Computed values

PBEsol gives Mo4CoPtNi2 [P4/mmm] a lattice constant a of 3.716 Å, a lattice constant c of 7.683 Å, a density of 11.82 g/cm³, a mean distance to the nearest neighbour of 2.608 Å and a mean distance from Co to its 12 nearest neighbours of 2.610 Å.